{"compound": "CuHg2GaS4", "space_group": "I-4", "method": "r2SCAN", "computed band gap [eV]": 0.18}
{"compound": "geikielite (MgTiO3)", "system": "+3% (11-20) biaxial strain, out-of-plane dimension fixed", "method": "BEEF-vdW", "computed min. direct gap [eV]": 3.388, "experiment": "unstrained MgTiO3 (R-3): band gap 3.7 eV (298 K)"}
{"compound": "Na2PtSe2", "space_group": "Cmc21", "system": "ε_[010] = +2.4%, uniaxial", "method": "r2SCAN", "strain energy [meV/atom]": 1.325, "stress along the uniaxial loading direction (positive for tension) [GPa]": 0.762}
{"compound": "Zr2N", "space_group": "R-3m", "method": "SOGGA", "near-Fermi-level density of states (DOS, window half-width ≈ 0.2 eV) [states/eV per atom]": 0.670, "average electron speed at the Fermi level [10⁵ m/s]": 4.068, "ħω_p (directional average) [eV]": 4.674, "in-plane Drude plasma frequency [eV]": 4.593, "free-carrier plasma energy in the c direction [eV]": 4.833, "orientationally averaged ρλ figure of merit [10⁻¹⁶ Ω m²]": 10.36}
{"compound": "NbPt2Al", "space_group": "P4/mmm", "method": "PBEsol", "lowest zone-center optical phonon frequency (negative if imaginary) [cm^-1]": 86.42, "phonon-limited basal-plane resistivity at 300 K [uOhm cm]": 19.08, "phonon resistivity ρ_ph parallel to c at T = 300 K [uOhm cm]": 26.88, "total EPC strength λ": 0.719, "electron mean free path (EMFP) at 300 K [nm]": 6.666}
{"compound": "Rb2AuCl", "space_group": "Cmcm", "system": "ε_[010] = +2.4%, uniaxial", "method": "r2SCAN", "strain energy [meV/atom]": 1.492, "stress along the uniaxial loading direction (positive for tension) [GPa]": 0.525}
{"compound": "InAl5Sb6", "space_group": "C222", "method": "r2SCAN", "G_VRH [GPa]": 30.45, "Hill-averaged Young's modulus [GPa]": 76.85, "Poisson's ratio (Hill)": 0.262, "hardness (Vickers, empirical estimate) [GPa]": 4.598, "v_L (polycrystal) [km s⁻¹]": 4.599}
{"compound": "L12 ZrAl3", "space_group": "Pm-3m", "method": "r2SCAN-L", "near-Fermi-level density of states (DOS, window half-width ≈ 0.2 eV) [states/eV per atom]": 0.461, "average electron speed at the Fermi level [10⁵ m/s]": 7.077}
{"compound": "SrCaNiGa", "space_group": "R3m", "method": "PBEsol", "incompressibility [GPa]": 27}
{"compound": "CuGaSeS", "space_group": "I212121", "method": "PBEsol", "V/N [Å³/atom]": 19.8}
{"compound": "Hf4TaNbC6", "space_group": "C2/m", "method": "HSE06", "V/N [Å³/atom]": 11.9}
{"compound": "TiNi2B2", "space_group": "I4/mmm", "method": "r2SCAN", "product of resistivity and electron mean free path along the c direction [10⁻¹⁶ Ω m²]": 6.030}
{"compound": "Ba2Cd2Au4LiZn", "space_group": "C222", "method": "PBEsol", "remark": "without LO-TO splitting", "highest phonon wavenumber at q = 0 (without LO–TO splitting) [cm^-1]": 255}
{"compound": "rhombohedral alite (Ca3SiO5)", "system": "ε_[0001] = +1%, uniaxial", "method": "AK13", "mean clamped-ion dielectric constant": 2.881, "isotropically averaged refractive index n(λ → ∞)": 1.697, "n_e − n_o": -0.002, "experiment": "unstrained Ca3SiO5 (hatrurite, R3m): refractive index 1.723 (at 589 nm, in the basal plane), size of the birefringence 0.006 (at 589 nm, approximate value, natural mineral)"}
{"compound": "TaAgZnIn", "space_group": "P4mm", "system": "in the unit cell of ZrAgZnIn", "method": "PBEsol", "computed band gap [eV]": 0.00}
{"compound": "Sr4Ti3O10", "space_group": "I4/mmm", "system": "-0.8% biaxial strain parallel to (110)", "method": "r2SCAN", "remark": "without LO-TO splitting", "highest phonon wavenumber at q = 0 (without LO–TO splitting) [cm^-1]": 760}
{"compound": "Be2Hg5Te7", "space_group": "R3m", "method": "PET-OMat-S (machine-learned potential)", "lowest zone-center optical phonon frequency (negative if imaginary) [cm^-1]": 15.58}
{"compound": "Al6P5As", "space_group": "C222", "method": "PBEsol+D3(BJ)", "computed min. direct gap [eV]": 1.404}
{"compound": "pyrochlore Ca2Ta2O7", "system": "5 GPa", "method": "r2SCAN", "computed min. direct gap [eV]": 2.784}
{"compound": "NaMgAuF6", "space_group": "P312", "method": "SevenNet-l3i5 (machine-learned potential)", "remark": "without LO-TO splitting", "highest phonon wavenumber at q = 0 (without LO–TO splitting) [cm^-1]": 410}
{"compound": "Ti2Au3", "space_group": "P4/nmm", "method": "PBEsol", "lowest zone-center optical phonon frequency (negative if imaginary) [cm^-1]": 50.99}
{"compound": "Sr2ScAuO6", "space_group": "Fm-3m", "method": "vdW-DF3-opt1", "V/N [Å³/atom]": 12.9}
{"compound": "SiC", "space_group": "P-6m2", "method": "PBEsol on HSE06 bands+SOC", "electron mobility averaged over all directions at 300 K [cm²/Vs]": 221.4, "μ_e in the basal plane at 300 K [cm²/Vs]": 290.0, "electron mobility along the c axis at 300 K [cm²/Vs]": 84.25, "p-type carrier mobility at 300 K (orientational average) [cm²/Vs]": 58.17, "in-plane (ab) hole mobility at 300 K [cm²/Vs]": 74.34, "hole mobility parallel to c at T = 300 K [cm²/Vs]": 25.83, "experiment": "SiC (4H, P63mc): electron mobility 1000 cm²/(V s) (along c), hole mobility 120 cm²/(V s) (300 K), hole mobility 120 cm²/(V s) (in the basal plane, 298 K), hole mobility 115 cm²/(V s) (along c, 298 K, light doping, 1e14 cm-3); SiC (6H, P63mc): electron mobility 400 cm²/(V s) (in the basal plane); SiC (hexagonal, P63mc): electron mobility 0.04 m²/(V s), or 400 cm²/(V s)"}
{"compound": "Cu2CdGeSe3Te", "space_group": "Cm", "system": "+1% [010] uniaxial strain, lateral dimensions fixed", "method": "r2SCAN", "strain energy [meV/atom]": 0.747, "stress along the uniaxial loading direction (positive for tension) [GPa]": 0.973}
{"compound": "Cd5Se3Te2", "space_group": "Imm2", "system": "+1.6% biaxial strain in the (010) plane", "method": "PBEsol", "strain energy [meV/atom]": 3.510, "average in-plane normal stress (+ tensile, − compressive) [GPa]": 1.155}
{"compound": "SrNiAlGe2", "space_group": "I4mm", "method": "BEEF-vdW", "formation energy from the elements [eV/atom]": -0.41}
{"compound": "SrZn2", "space_group": "I41/amd", "method": "vdW-DF-C09", "formation energy from the elements [eV/atom]": -0.18}
{"compound": "TiIrBi", "space_group": "F-43m", "method": "PBEsol", "V/N [Å³/atom]": 20.2}
{"compound": "TiTaWPt", "space_group": "P4mm", "method": "PBEsol", "incompressibility [GPa]": 233}
{"compound": "Nb2VRh", "space_group": "P4/mmm", "method": "LDA", "formation energy from the elements [eV/atom]": -0.23}
{"compound": "ZrTaGa", "space_group": "Imma", "method": "PET-OMAD-S (machine-learned potential)", "remark": "without LO-TO splitting", "highest phonon wavenumber at q = 0 (without LO–TO splitting) [cm^-1]": 278}
{"compound": "YSc2In3Te6", "space_group": "C2/m", "method": "SevenNet-0 (machine-learned potential)", "remark": "without LO-TO splitting", "highest phonon wavenumber at q = 0 (without LO–TO splitting) [cm^-1]": 178}